Computed values

Q: What does DFT (PBEsol) give for a neutral missing zirconium atom (site 2 of 2) in MgZr₆Sn (P6̄m2) (24-atom simulation cell, with respect to the elemental phases)?
A: The formation energy is 2.19 eV.

Task: estimate the MACE-MPA-0 (machine-learned potential) result for a neutral missing zirconium atom (3-fold site) in Zr₄AlN₂ (Cmcm) (28-atom simulation cell, with respect to the elemental phases).
Answer: formation energy 2.48 eV

Task: estimate the rVV10 result for neutral aluminum on the arsenic site (next to 2 Al and 2 Ga) in ordered Ga₀.₇₅Al₀.₂₅As (Pmm2) (32-atom simulation cell, with respect to the elemental phases) (remark: doubtful: it includes the strain energy of another functional's geometry).
Answer: formation energy 2.82 eV

Task: estimate the DFT (PBEsol) result for neutral fluorine at an interstitial site in ordered Mo₀.₅W₀.₅O₃ (P4mm) (32-atom simulation cell, with respect to the elemental phases).
Answer: formation energy 0.74 eV

Task: estimate the DFT-LDA result for a neutral Na vacancy in KNaAl2Si2 (P4mm) (48-atom cell, from the pure elements) (remark: doubtful: it includes the strain energy of another functional's geometry).
Answer: formation energy 0.87 eV

Q: What does WC give for neutral cadmium on the zinc site (site 2 of 2) in ordered Mg₀.₁₂₅Cd₀.₁₂₅Zn₀.₇₅O (P3m1) (32-atom simulation cell, with respect to the elemental phases) (remark: doubtful: it includes the strain energy of another functional's geometry)?
A: The formation energy is 1.35 eV.

Q: What does DFT (PBEsol) give for a neutral missing bromine atom (3-fold site) in Cs₂ThBr₅I (I4mm) (36-atom simulation cell, with respect to the elemental phases)?
A: The formation energy is 3.94 eV.

Task: estimate the DFT (PBEsol) result for a neutral Ir-on-Zn antisite in ZnIr2Sn2 (P-3m1) (30-atom cell, from the pure elements).
Answer: formation energy 1.44 eV

Task: estimate the DFT (PBEsol) result for neutral interstitial magnesium in Mg₄In₄Sn (I4/mmm) (27-atom simulation cell, with respect to the elemental phases).
Answer: formation energy 1.99 eV

Task: estimate the HSE06 hybrid DFT result for neutral zinc on the tin site in Zn₂SnSe₄ (P4̄2m) (28-atom simulation cell, with respect to the elemental phases) (remark: doubtful: it includes the strain energy of another functional's geometry).
Answer: formation energy 2.11 eV

Q: What does MACE-MPA-0 (machine-learned potential) give for a neutral Si vacancy in YRuSi (P4/nmm) (24-atom cell, from the pure elements)?
A: The formation energy is 3.55 eV.

Q: What does r2SCAN+SOC give for a neutral Sc vacancy in ScPdAg (Cmcm) (36-atom cell, from the pure elements) (remark: doubtful: it includes the strain energy of another functional's geometry)?
A: The formation energy is 2.64 eV.

Q: What does MACE-MPA-0+D3(BJ) (machine-learned potential) give for a neutral U-on-Zn antisite in Ba2UZnO6 (Fm-3m) (40-atom cell, from the pure elements)?
A: The formation energy is -4.63 eV.

Task: estimate the MACE-MPA-0 (machine-learned potential) result for neutral nitrogen on the hafnium site in HfMoN₂ (P6̄m2) (32-atom simulation cell, with respect to the elemental phases).
Answer: formation energy 8.09 eV

Q: What does DFT (PBEsol) give for neutral indium on the aluminum site (next to 4 P) in In₃Al₃P₂As₄ (P3m1) (48-atom simulation cell, with respect to the elemental phases)?
A: The formation energy is 0.51 eV.

Task: estimate the r2SCAN meta-GGA result for neutral oxygen at an interstitial site in ordered AgSn₁.₅Ge₀.₅Te₃ (P1̄) (36-atom simulation cell, with respect to the elemental phases).
Answer: formation energy -0.73 eV

Task: estimate the r2SCAN meta-GGA result for neutral nitrogen at an interstitial site in Ti₃Nb₂Al₂C₃ (R3̄m) (40-atom simulation cell, with respect to the elemental phases).
Answer: formation energy -0.41 eV

Task: estimate the DFT (PBEsol) result for a neutral missing germanium atom in BaRh₃Ge₂ (Imma) (36-atom simulation cell, with respect to the elemental phases).
Answer: formation energy 3.11 eV

Task: estimate the PET-OMAD-S (machine-learned potential) result for a neutral P vacancy (next to 4 B) in AlB2P3 (Pmm2) (48-atom cell, from the pure elements).
Answer: formation energy 4.96 eV

Task: estimate the r2SCAN meta-GGA result for neutral gallium on the arsenic site (site 4 of 7) in ordered In₀.₈₇₅Ga₀.₁₂₅P₀.₁₂₅As₀.₈₇₅ (P1) (32-atom simulation cell, with respect to the elemental phases) (remark: doubtful).
Answer: formation energy 1.96 eV

Q: What does N12 give for a neutral missing fluorine atom in Rb₂TcF₆ (P3̄m1) (27-atom simulation cell, with respect to the elemental phases) (remark: doubtful: it includes the strain energy of another functional's geometry)?
A: The formation energy is 4.47 eV.

Q: What does r2SCAN+SOC give for a neutral H interstitial in CoNi3Ge2Si2 (Amm2) (32-atom cell, from the pure elements) (remark: doubtful: it includes the strain energy of another functional's geometry)?
A: The formation energy is 0.80 eV.

Task: estimate the PET-OMat-S (machine-learned potential) result for a neutral Sb vacancy (site 1 of 4) in InGa4AlSb6 (Cm) (36-atom cell, from the pure elements).
Answer: formation energy 2.30 eV

Task: estimate the DFT (PBEsol) result for a neutral missing scandium atom in ScHfGa₆ (P4/mmm) (32-atom simulation cell, with respect to the elemental phases) (remark: doubtful).
Answer: formation energy 2.36 eV